Calculated properties

DFT-PBEsol run on Co₃IrPt₈ (space group C2/m) finished: mixing energy relative to IrPt₂ and CoPt₂ in the Immm structure = -9.369 meV atom⁻¹, Hill-averaged Poisson ratio = 0.316, isotropic aggregate VP = 4.738 km s⁻¹, polycrystalline transverse sound velocity = 2.458 km s⁻¹, Debye temperature from elastic constants = 339.8 K